DFT results

Formula	Space group	Theory	Volume per atom [Å3/atom]
Zr3In2N2	P63/mmc	DFT-r2SCAN	16.9
YIrB2	Amm2	DFT-r2SCAN	14.9
rhombohedral Sn2Te3	R-3m, rhombohedral	DFT-r2SCAN	32.8
TlIn4O5(OH)Cl4	Cmc21	optB86b-vdW	17.9
rhombohedral Sc2SbTe	R-3m, rhombohedral	DFT-r2SCAN	25.5
trigonal Nb2WRe5N12	P321, trigonal	DFT-r2SCAN	11.3
trigonal La2AsF2	P-3m1, trigonal	DFT-r2SCAN	21.7
MgNi2-type TaZn2	-	DFT-r2SCAN	14.5